a-Ga-Zn-O (cation ratio Ga:Zn = 5:1), Ga atom (bonded to 4 O at 1.82 to 1.89 Å) (the higher in coupling of 2 such), defect-free, melt-quenched sample 7; r2SCAN (remark: such values missed their lab check; a learned potential made the glass); quadrupole coupling C_Q of ⁷¹Ga: 18.8 MHz; field-gradient asymmetry η: 0.70
NiCl2 adsorbed on Al-terminated Ni2Al3(10-11); rev-vdW-DF2 (remark: this method missed its lab check on binding energies); harmonic free energy of adsorption at 10 Pa (200 °C): -4.22 eV; harmonic free energy of adsorption at 10 Pa (300 °C): -3.97 eV; harmonic free energy of adsorption at 10 Pa (400 °C): -3.71 eV
reaction Al(C2H5)(Cp)* → Al(Cp)* + C2H5* on Al/Cu-terminated η2-CuAl(001) (axes b < c < a); harmonic transition-state theory on RPBE//rev-vdW-DF2; log10 of the forward rate constant in s⁻¹ (200 °C): 12.4; log10 of the forward rate constant in s⁻¹ (300 °C): 12.6; log10 of the forward rate constant in s⁻¹ (400 °C): 12.8; log10 of the backward rate constant in s⁻¹ (300 °C, per site at unit coverages): 5.9
free-standing GeO2(100) (α-PbO2-type parent phase, Pbcn, No. 60, thickness of 6 cation layers), top and bottom surfaces each with 1 H2O added per 25 Å², Miller indices of the 4.3 × 5.3 × 4.8 Å cell; r²SCAN+rVV10 (remark: not checked against measurements); mean cation Bader charge in cation layer 1 (counted from the surface, mean of both faces): 2.52 e; mean cation Bader charge in cation layer 2 (counted from the surface, mean of both faces): 2.58 e; mean cation Bader charge in cation layer 3 (counted from the surface, mean of both faces): 2.58 e
4H-carborundum, Ti_Si-C_i, 4H polytype, charge +1, spin 1/2, on the quasi-cubic site of Si, about Cs symmetry, nucleus: C with 3 Si at 1.84 to 1.86 Å and 1 Ti at 2.02 Å, 2.89 Å from the atom with the most spin; PBEsol on HSE06 geometries (remark: this charge is never the stable one); isotropic ¹³C hyperfine coupling a: 4.40 MHz; axial ¹³C hyperfine coupling b (A∥ = a + 2b): 5.86 MHz; net spin on the atom (in its Voronoi cell): 0.059 electrons
diamond cubic elemental silicon, Se_Si-Cl_i, overall spin moment 0 μB when the defect charge is +1, 1 μB when it is 0; HSE06 (remark: it has rearranged away from the named sites; depends on the cell's size); mass-weighted displacement ΔQ between the charge states (+1/0): 0.40 amu^½ Å; largest displacement of an atom between the charge states (+1/0): 0.02 Å
a-In-Zn-O (cation ratio In:Zn = 1:2), O atom (bonded to 3 In; to 2 In and 2 Zn without the defect; 1.76 Å from the defect) at an O vacancy with two H 4.3 Å away (charge 0; as two H on metals; the missing O was bonded to 4 In; the metals nearest to the vacant site are In at 2.2 Å, In at 2.7 Å, In at 2.7 Å, In at 2.9 Å and Zn at 3.0 Å); r2SCAN (remark: such values missed their lab check; a learned potential made the glass; includes a lasting rearrangement of the glass); quadrupole coupling C_Q of ¹⁷O: 4.43 MHz; field-gradient asymmetry η: 0.74
α-cristobalite SiO2(101) with 4.9 single silanols per nm², band of the O-H stretch of hydrogen-bonded OH bonded to Si (the higher in wavenumber of 2 such; one mode per cell) at the reacting site after the step Sn-O-H* + HfCl4 → Sn-O-HfCl3* + HCl (earlier: SnCl4 binds at O-H and loses Cl as HCl, then H2O replaces the grafted group's Cl with OH, releasing HCl (three times)), 1.6 nm² cell; rev-vdW-DF2 (remark: such values missed their lab check in r2SCAN+rVV10; the product may have lower forms); harmonic wavenumber: 3538 cm-1
iridium (Ir) [Fm-3m], ledge along [1-12] on the (110)-oriented surface, single-layer height, without reconstruction; r²SCAN+rVV10 on rescaled PBEsol geometries (remark: this method missed its lab check; not converged with the slab's thickness or the k-mesh); step formation energy per length (extrapolated to an isolated step from terraces 4.4 to 13.3 Å wide): 46.1 meV/Å
molybdenum mononitride (MoN) [Pnma], Cl bound to the Mo vacancy; RPBE on rescaled r²SCAN geometries (remark: not checked against measurements; the small cell strains the interstitial, raising its energy); log10 of the vacancies per host atom needed to trap half of the Cl (100 °C): -26.3; log10 of the vacancies per host atom needed to trap half of the Cl (400 °C): -14.8; log10 of the vacancies per host atom needed to trap half of the Cl (800 °C): -9.4
amorphous Ga2O3, O atom (bonded to 3 Ga; 3.89 Å from the defect) at an O vacancy (charge 0; the missing O was bonded to 3 Ga; nearest metals Ga at 1.4 Å, Ga at 1.8 Å, Ga at 2.2 Å, Ga at 2.8 Å and Ga at 3.0 Å); LAK on r²SCAN geometries (remark: such values missed their lab check; a learned potential made the glass); quadrupole coupling C_Q of ¹⁷O: 4.81 MHz
initially bare tetragonal SrTiO3(001), SrO-ended, after replacing 5.0 O per nm² by 2 Cl each, 1.21 nm² cell; r²SCAN+rVV10 (remark: a rebuilt layer, which a real surface needn't reach); highest occupied level of the slab's upper half (relative to vacuum): -6.76 eV; lowest unoccupied level of the slab's upper half (relative to vacuum): -4.58 eV